DFT results

With HSE06 (relaxed in HSE06), we obtain for amorphous indium gallium zinc oxide (In:Ga:Zn = 2:1:3 in atomic ratio) with interstitial oxygen (at a site where it rests at charge 0 as a peroxide ion, with O bonded to Zn at 2.14 Å, In at 2.27 Å, In at 2.34 Å, and O bonded to Zn at 2.06 Å, Zn at 2.07 Å, Ga at 2.23 Å) (remark: a learned potential made the glass; not checked against measurements, and a related check on crystals missed; the RPA puts such levels lower in energy; one site in one model; includes a lasting rearrangement of the glass) a (0/2-) level's depth below the conduction band minimum of 0.19 eV.

Calculations on rock-salt MgO with 1 Be for Mg in 16 formula units ((001) film at +2% biaxial strain, space group Cm, pseudocubic axes a ≤ b) with PBEsol on r2SCAN+rVV10 geometries (remark: this method missed its lab check) yield a high-frequency dielectric constant along a of 3.23, a bb component of the electronic dielectric tensor of 3.23 and an optical dielectric constant along the c axis of 3.16.

With transition-state theory on optB88-vdW//r2SCAN+rVV10, we obtain for the reaction MoCl5 → MoCl4* + Cl* at a full inhibitor layer of acetylacetone (enol) (bound by Hacac → C5H7O2* + H*; 2.6 per nm²) on clean TiSi2(001) with the C54 structure (surface cell area 1.57 nm², p = 10 Pa) (remark: not checked against measurements; an unconfirmed saddle; each molecule is taken to wait as the bound ion; its electronic state is in doubt; other bonds change too; the adsorbed precursor is ionized, so this holds only at about one per cell; the inhibitors move aside, over an unknown barrier; the product can fall back, so it assumes a further step that takes 1 s; the slab has a lower form; with estimated vibrations) a log10(r_net / s⁻¹) per site at 250 °C, competing reactions neglected of -2.1, a log10(r_net / s⁻¹) per site at 400 °C, competing reactions neglected of -1.7 and a log10(r_net / s⁻¹) per site at 550 °C, competing reactions neglected of -2.1.

With PBEsol, we obtain for Al,F-codoped polar orthorhombic HfO2 (Pca2₁) with Al on 3.12% of cation sites and F on 1.56% of anion sites (no applied stress, one quasirandom Hf31AlO63F supercell, single-domain homogeneous reversal, Pbcm-mediated, O crossing from one side of the cation planes to the other) (remark: not checked against measurements) a ferroelectric switching barrier of 160.9 meV per formula unit, a ΔE between final and initial polarization states, E_final − E_initial, with dopants kept on their original sites of 0.1 meV per formula unit and a spontaneous polarization P_s (half the switched charge along c) of 69.5 μC/cm2.